We ran r2SCAN+DMFT at 600 K with no U on the anions and a fixed double counting, paramagnetic, from the conductivity under 0.5 eV on Dy2Fe2Te [P63/mmc] (double counting: fixed, bands: r2scan, kelvin: 600, wavelength: 5000) and found that its plasma energy from the DMFT conductivity integrated up to 0.5 eV is 2.96 eV.
When SrLa3Mn4Sn4 [Pm, No. 6] is calculated with r2SCAN+DMFT at 600 K with a fixed double counting, paramagnetic, from the conductivity under 0.5 eV, the plasma energy from the DMFT conductivity integrated up to 0.5 eV is 2.51 eV.
When VWO4 [Cmmm, No. 65] is calculated with r2SCAN+DMFT at 600 K with no U on the anions, paramagnetic, from the conductivity under 0.5 eV (remark: as a metal, which may be false), the plasma energy from the DMFT conductivity integrated up to 0.5 eV is 0.84 eV.
When Mn4FeTe5 [R-3m] (double counting: fixed, bands: r2scan, kelvin: 600, wavelength: 5000) is calculated with r2SCAN+DMFT at 600 K with no U on the anions and a fixed double counting, paramagnetic, from the conductivity under 0.5 eV (remark: as a metal, which may be false), the plasma energy from the DMFT conductivity integrated up to 0.5 eV is 2.49 eV.
We ran r2SCAN+DMFT at 600 K with no U on the anions and a fixed double counting, paramagnetic, from the conductivity under 0.5 eV on LiCu2Mn6Te9 [Imm2, No. 44] (double counting: fixed, bands: r2scan, kelvin: 600, wavelength: 5000) and found that its plasma energy from the DMFT conductivity integrated up to 0.5 eV is 2.24 eV.
We ran r2SCAN+DMFT at 600 K with no U on the anions, paramagnetic, from the conductivity under 0.5 eV on Li2HfV6N9 [P6_3/mcm, No. 193] (double counting: following, bands: r2scan, kelvin: 600, wavelength: 5000) and found that its plasma energy from the DMFT conductivity integrated up to 0.5 eV is 3.15 eV.
When Cs5Co9CuAs10 [I-4, No. 82] (double counting: fixed, bands: r2scan, kelvin: 600, wavelength: 5000) is calculated with r2SCAN+DMFT at 600 K with no U on the anions and a fixed double counting, paramagnetic, from the conductivity under 0.5 eV, the plasma energy from the DMFT conductivity integrated up to 0.5 eV is 3.15 eV.
We ran r2SCAN+DMFT at 600 K with no U on the anions, paramagnetic, from the conductivity under 0.5 eV on HfTi3N5 [C2/m] and found that its plasma energy from the DMFT conductivity integrated up to 0.5 eV is 2.90 eV.